Calculated properties

With DD-RSH-CAM, we obtain for O vacancy in Ca3SiO [Pnma] (remark: further charges may be stable) a (0/+) defect level above the top of the valence band of 0.04 eV and a (0/+) defect level below the bottom of the conduction band of 0.50 eV.

With DFT-HSE06, we obtain for a complex of a Ga self-interstitial and S replacing O in beta-gallium oxide (remark: S_O–Ga_i(+3) may not be converged) a (+/3+) defect level above the top of the valence band of 3.63 eV and a (+/3+) defect level below the bottom of the conduction band of 0.56 eV.

Calculations on Be replacing Y in cubic yttrium oxide (Wyckoff site 8a, x = 0, y = 0, z = 0) with DD-RSH-CAM yield a (2+/3+) defect level above the top of the valence band of 1.96 eV, a (2+/3+) defect level below the bottom of the conduction band of 5.09 eV, a (−/0) defect level above the top of the valence band of 2.57 eV and a (−/0) defect level below the bottom of the conduction band of 4.49 eV.

Calculations on a complex of H at an interstitial site and N replacing O in sapphire (alumina) with DFT-HSE06 yield a (+/2+) defect level above the top of the valence band of 0.81 eV, a (+/2+) defect level below the bottom of the conduction band of 7.30 eV, a (0/+) defect level above the top of the valence band of 0.98 eV, a (0/+) defect level below the bottom of the conduction band of 7.13 eV, a (2−/0) defect level above the top of the valence band of 6.87 eV and a (2−/0) defect level below the bottom of the conduction band of 1.23 eV.

Calculations on Zr replacing Sc in O6ScY3 [#36] with DFT-HSE06 yield a (0/+) defect level above the top of the valence band of 4.65 eV, a (0/+) defect level below the bottom of the conduction band of 0.74 eV, a (−/0) defect level above the top of the valence band of 4.89 eV and a (−/0) defect level below the bottom of the conduction band of 0.50 eV.

Calculations on a Zr vacancy in In3Sc3Se8Zr [#166] with r²SCAN+rVV10 with HSE06 band edges (remark: further charges may be stable) yield a (−/0) defect level above the top of the valence band of 0.00 eV, a (−/0) defect level below the bottom of the conduction band of 0.29 eV, a (2−/−) defect level above the top of the valence band of 0.01 eV, a (2−/−) defect level below the bottom of the conduction band of 0.28 eV, a (3−/2−) defect level above the top of the valence band of 0.03 eV and a (3−/2−) defect level below the bottom of the conduction band of 0.26 eV.

Calculations on Sb replacing Te in scandium(III) telluride (Sc2Te3) [#70] (Wyck. 32h, x/a = 0.12, y/b = 0.37, z/c = 0.54) with DD-RSH-CAM yield a (−/0) defect level above the top of the valence band of 0.00 eV and a (−/0) defect level below the bottom of the conduction band of 0.68 eV.

With DD-RSH-CAM, we obtain for O replacing Se in rock-salt barium selenide [#225] (remark: further charges may be stable) a (0/2+) defect level above the top of the valence band of 0.90 eV and a (0/2+) defect level below the bottom of the conduction band of 2.53 eV.

With DD-RSH-CAM, we obtain for O vacancy in Ba2InO3F [P4/nmm] (site 4f at 0.75 0.25 0.26) (remark: further charges may be stable) a (+/2+) defect level above the top of the valence band of 2.91 eV, a (+/2+) defect level below the bottom of the conduction band of 2.20 eV, a (0/+) defect level above the top of the valence band of 3.12 eV and a (0/+) defect level below the bottom of the conduction band of 1.98 eV.

With r²SCAN+rVV10 with HSE06 band edges, we obtain for F replacing Se in DyPSSe3 [#2] (2i site at (0.07, 0.04, 0.73)) (remark: 4f levels left out) a (0/+) defect level above the top of the valence band of 0.81 eV, a (0/+) defect level below the bottom of the conduction band of 1.32 eV, a (−/0) defect level above the top of the valence band of 1.18 eV and a (−/0) defect level below the bottom of the conduction band of 0.95 eV.

Calculations on a Mg-on-Sn antisite in olivine-type Mg2S4Sn with DD-RSH-CAM yield a (2+/3+) defect level above the top of the valence band of 0.29 eV, a (2+/3+) defect level below the bottom of the conduction band of 3.59 eV, a (0/2+) defect level above the top of the valence band of 1.53 eV, a (0/2+) defect level below the bottom of the conduction band of 2.35 eV, a (2−/0) defect level above the top of the valence band of 1.70 eV and a (2−/0) defect level below the bottom of the conduction band of 2.19 eV.

With r²SCAN+rVV10 with HSE06 band edges, we obtain for Se vacancy in Cd4Te3Se [Pmm2] (remark: further charges may be stable) a (0/2+) defect level above the top of the valence band of 0.64 eV and a (0/2+) defect level below the bottom of the conduction band of 0.76 eV.

With PBE0, we obtain for Ga on Si's site next to interstitial Cu in alpha-quartz SiO2 [P3221] a (0/+) defect level above the top of the valence band of 3.12 eV.

Calculations on Mg replacing Na in AsCd2Na3O6 [#12] (4g (0, 0.34, 0)) with DFT-HSE06 (remark: further charges may be stable) yield a (−/+) defect level above the top of the valence band of 2.93 eV and a (−/+) defect level below the bottom of the conduction band of 0.04 eV.

Calculations on a K-on-Sr antisite in K2O12P4Sr [#82] with DD-RSH-CAM (remark: further charges may be stable) yield a (−/0) defect level above the top of the valence band of 2.81 eV and a (−/0) defect level below the bottom of the conduction band of 7.90 eV.

Calculations on a Zn vacancy in ordered Mg0.8Zn0.2O [#12] with r²SCAN with HSE06 band edges (remark: further charges may be stable) yield a (2−/−) defect level above the top of the valence band of 1.50 eV and a (2−/−) defect level below the bottom of the conduction band of 3.90 eV.